Rb2HOBr in #11, (010) surface, t_film = 6.6 Å | DFT (PBEsol) | CBM depth below vacuum 1.44 eV
RbKZn2P2 in #164, (11-20) surface, t_film = 10.1 Å | HSE06 hybrid DFT | CBM depth below vacuum 2.21 eV